Calculated properties

## a Si dangling bond (backed by two Si and one O) with added Br near the interface of SiO2 on Si0.75Ge0.25(001) strained to Si, 0.8 Å into the Si0.75Ge0.25 from interface 2
HISS results
remark: one site in one model; the site was built around H, so may be tight; a lower structure may be missing; not checked against measurements
passivation reaction energy (negative if exothermic) exchanging atoms with Br2 molecules (Fermi level at mid-gap of Si0.75Ge0.25): -0.41 eV
passivation reaction energy (negative if exothermic) from HBr, releasing 1/2 H2 (Fermi level at mid-gap of Si0.75Ge0.25): 0.16 eV